Calculated properties

| Crystal | Space group | System | Theory | Electron work function [eV] |
|---|---|---|---|---|
| ZrRh2Pt | P4/mmm | (111) surface, ending in ZrRh2Pt over ZrRh2Pt | r2SCAN | 4.7 |
| Al1 Ni3 Y4 | Pmm2, orthorhombic | (001)-oriented surface, terminated by Y over Ni, Ni, Y and Y | r2SCAN | 2.8 |
| LaNiRuB2 | I-4m2 | (101) surface, ending in half a plane of La over Ru | r2SCAN | 3.0 |
| MnNi4Ga3 | R-3m | (0001) surface, ending in Ni over Ga | r2SCAN | 4.5 |
| TbMgCo4 | F-43m | (111) surface, ending in half a plane of Co over Mg | r2SCAN | 3.4 |
| CsCl-type YbTl | - | (111)-oriented surface, terminated by Tl over Yb | r2SCAN | 4.0 |
| B2 Fe1 Mn2 | P4/mbm, tetragonal | (110)-oriented surface, terminated by half a plane of B over Mn2B2 | r2SCAN | 5.1 |
| Te4 Ti1 | P4/mcc, tetragonal | (100)-oriented surface, terminated by Te over Te and Ti | r²SCAN+rVV10 | 4.8 |
| Al1 Fe2 Mn1 | I4mm, tetragonal | (101)-oriented surface, terminated by half a plane of Fe over Al | r2SCAN | 4.2 |
| Ti6Ru7Al16 | Fm-3m | (100) surface, ending in Ti4Ru3 over 4 Al | r2SCAN | 3.8 |
| Co8 Pd1 | I4/mmm, tetragonal | (301)-oriented surface, terminated by Co8 Pd1 over Co8 Pd1 | r2SCAN | 5.0 |
| Al2 Pt3 Sr1 | P6/mmm, hexagonal | (0001)-oriented surface, terminated by half a plane of SrAl2 over 3 Pt | r2SCAN | 3.5 |
| rock-salt ErP | - | (100)-oriented surface, terminated by ErP over ErP | r2SCAN | 4.1 |
| Dy1 Fe2 Ge2 | I4/mmm, tetragonal | (101)-oriented surface, terminated by half a plane of Dy over Fe | r2SCAN | 3.4 |
| SrFeCoGe2 | I-4m2 | (103) surface, ending in Co over Ge | r2SCAN | 3.8 |
| Ca2 Pd1 Pt1 Zn1 | Imm2, orthorhombic | (110)-oriented surface, terminated by Zn over Ca | r2SCAN | 3.3 |